Calculations on a 4-layer stack of H-MoTe2 in AbA BcB CbC BcB stacking (bottom-up stacking notation, uppercase anions) with optB86b-vdW (remark: not checked against measurements) yield a lattice constant (fixed at the monolayer value) of 3.518 angstrom, a layer-layer binding energy per vdW interface of 25.73 meV/Å^2, a potential step (top vacuum minus bottom vacuum) of -57.2 mV and a vertical 2D polarization (up is positive) of -0.506 pC/m. With optB86b-vdW, we obtain for a bilayer of GaSe-type Ga2SSe (Se-Ga-Ga-S from the bottom) on H-MoTe2 sliding from AbA BaaB to AbA CbbC stacking (sites lettered from the bottom, anions in capitals, strained to a common lattice) (remark: not checked against measurements) a lattice constant a of 3.596 angstrom, a shift in the vacuum electrostatic potential step, Δ(V_above − V_below) of 13.0 mV and a switchable out-of-plane polarization P_2D (half the absolute change in dipole per area) of 0.058 pC/m. Calculations on an antiparallel bilayer of CdBr2 on InSe sliding from AbbA BaC to AbbA CbA stacking (registry given bottom first, anions in caps, strained to a shared lattice constant a) with rev-vdW-DF2 (remark: not checked against measurements) yield a lattice constant a of 4.014 angstrom, a shift in the vacuum electrostatic potential step, Δ(V_above − V_below) of 14.5 mV and a switchable out-of-plane polarization P_2D (half the absolute change in dipole per area) of 0.064 pC/m. Calculations on a bilayer of H-MoSTe (S-Mo-Te from the bottom) on MoSe2 sliding from AbA BcB to AbA CaC stacking (registry given bottom first, anions in caps, strained to a shared lattice constant a) with DFT-LDA (remark: not checked against measurements) yield a lattice constant a of 3.268 angstrom, a shift in the vacuum electrostatic potential step, Δ(V_above − V_below) of 197.3 mV, a switchable out-of-plane polarization P_2D (half the absolute change in dipole per area) of 0.873 pC/m, a sliding barrier (out of AbA BcB stacking) of 29.08 meV per unit cell, a sliding barrier per area (out of AbA BcB stacking) of 3.145 meV/Å² and an energy barrier along the sliding pathway from the AbA CaC-stacked structure of 16.26 meV per unit cell. With r2SCAN+rVV10, we obtain for a 3-layer stack of BN in Ab Bc Ab stacking (bottom-up stacking notation, uppercase anions) a lattice constant (fixed at the monolayer value) of 2.498 angstrom, a potential step (top vacuum minus bottom vacuum) of 0.0 mV and a vertical 2D polarization (up is positive) of 0.000 pC/m. Calculations on a 5-layer stack of MoS2 in AbA BcB CaC BcB CbC stacking (sites lettered from the bottom, anions in capitals) with r2SCAN+rVV10 yield a lattice constant (fixed at the monolayer value) of 3.171 angstrom. With r2SCAN+rVV10, we obtain for a stack of α-In2Se3-type In2S3 (fourfold side down), α-In2Se3-type In2S3 (fourfold side down) and α-In2Se3-type In2S3 (fourfold side up) (bottom to top) in AbBcA BcCaB CbAaC stacking (sites lettered from the bottom, anions in capitals) (remark: not checked against measurements) a lattice constant (fixed at the monolayer value) of 3.868 angstrom and a magnitude of the electrostatic potential step across a lone α-In2Se3-type In2S3 layer on this lattice of 1.64 V. With r2SCAN+rVV10, we obtain for a 4-layer stack of WS2 in AbA BcB CbC AcA stacking (sites lettered from the bottom, anions in capitals) a lattice constant (fixed at the monolayer value) of 3.173 angstrom. With DFT-LDA, we obtain for a parallel bilayer of ZrSe2 sliding from AbC AbC to AbC BcA stacking (bottom-up stacking notation, uppercase anions) (remark: not checked against measurements) a lattice constant (fixed at the monolayer value) of 3.709 angstrom. With DFT-LDA, we obtain for monolayer Ga2Se3 in the α-In2Se3 structure (subjected to +2% biaxial strain, after structural optimization of a polar input geometry, tetracoordinate metal beneath hexacoordinate metal) (remark: not checked against measurements) a lattice constant a of 3.810 angstrom, a distance between the top and bottom atomic planes of 6.18 angstrom, a height of the middle anion above the metals' mean of 0.385 Å, a vertical 2D polarization (up is positive) of -10.29 pC/m, a vacuum-to-vacuum electrostatic potential step (top minus bottom) of -1.163 V and a mean in-plane 2D stress (positive if tensile) of 2.42 N/m. With optB86b-vdW, we obtain for a stack of MoSe2, WSe2 and WSe2 (bottom to top) in AbA BcB AbA stacking (registry given bottom first, anions in caps, strained to a shared lattice constant a) (remark: not checked against measurements) a lattice constant a of 3.295 angstrom, a layer-layer binding energy per vdW interface of 24.74 meV/Å^2, a potential step (top vacuum minus bottom vacuum) of 39.6 mV and a vertical 2D polarization (up is positive) of 0.351 pC/m. With DFT-LDA, we obtain for a 4-layer stack of InSe in AbbA BaaB AbbA BaaB stacking (sites lettered from the bottom, anions in capitals) (remark: not checked against measurements) a lattice constant (fixed at the monolayer value) of 3.951 angstrom, a potential step (top vacuum minus bottom vacuum) of 0.0 mV and a vertical 2D polarization (up is positive) of 0.000 pC/m. With rev-vdW-DF2, we obtain for an antiparallel bilayer of GaS on H-MoTe2 sliding from AbA BaaB to AbA CbbC stacking (registry given bottom first, anions in caps, strained to a shared lattice constant a) (remark: not checked against measurements) a lattice constant a of 3.561 angstrom, a shift in the vacuum electrostatic potential step, Δ(V_above − V_below) of 4.5 mV and a switchable out-of-plane polarization P_2D (half the absolute change in dipole per area) of 0.020 pC/m. With optB86b-vdW, we obtain for AbA/CaC/AbA-stacked 3-layer MoSe2 (bottom-up stacking notation, uppercase anions) (remark: not checked against measurements) a lattice constant (fixed at the monolayer value) of 3.291 angstrom, a layer-layer binding energy per vdW interface of 24.94 meV/Å^2, a potential step (top vacuum minus bottom vacuum) of 0.0 mV and a vertical 2D polarization (up is positive) of 0.000 pC/m. With optB86b-vdW, we obtain for a 3-layer stack of GaSe in AbbA CaaC AbbA stacking (bottom-up stacking notation, uppercase anions) (remark: not checked against measurements) a lattice constant (fixed at the monolayer value) of 3.773 angstrom, a layer-layer binding energy per vdW interface of 18.70 meV/Å^2, a potential step (top vacuum minus bottom vacuum) of 0.0 mV and a vertical 2D polarization (up is positive) of 0.000 pC/m. With optB86b-vdW, we obtain for an α-In2Se3 homobilayer (both tetrahedrally coordinated sides at the outer surfaces) switching from AbBcA BaCcB to AbBcA CbAaC by interlayer sliding (under -4% biaxial strain, stacking listed bottom to top, anions in uppercase) (remark: not checked against measurements; a layer's own planes slip at some shifts, so it may keep its form only by symmetry) a lattice parameter fixed to that of the isolated monolayer at the same strain of 3.885 angstrom, a shift in the vacuum electrostatic potential step, Δ(V_above − V_below) of -41.3 mV and a switchable out-of-plane polarization P_2D (half the absolute change in dipole per area) of 0.183 pC/m.